Within r²SCAN, Zr₈CO₃ (C2/m) is found to have an elastic tensor component C46 of 36.0 GPa.
Ag₅AsS₅ (C2/m) was studied in r²SCAN, where its ⟨V_Bader⟩(Ag) equals 19.1 Å3, its ⟨V_Bader⟩(As) equals 14.9 Å3 and its ⟨V_Bader⟩(S) equals 20.3 Å3.
CrB-type tantalum monoboride was studied in r²SCAN, where its D(EF) with spin-orbit interaction equals 0.19 per eV per atom and its SOC-corrected cohesive energy equals 7.74 eV/atom.
Within r²SCAN, Y2IrSb (Amm2) is found to have an ε2 at 3 eV excluding the intraband (Drude) term of 13 and an ε2 at 5 eV excluding the intraband (Drude) term of 9.5.